First-principles data

We ran DFT-r2SCAN on SrPt4Si4 (I4/m) and found that its resistivity times mean free path along worst axis is 37.3 ×10⁻¹⁶ Ω m². We ran DFT-r2SCAN on BaCuZn4 (C2/m) and found that its resistivity times mean free path along worst axis is 47.5 ×10⁻¹⁶ Ω m². We ran DFT-r2SCAN on Lu3Cu3Ga8 (Immm) and found that its resistivity times mean free path along worst axis is 32.9 ×10⁻¹⁶ Ω m². When Ta14AuS2 (R-3) is calculated with DFT-r2SCAN, the resistivity times mean free path along worst axis is 27.2 ×10⁻¹⁶ Ω m².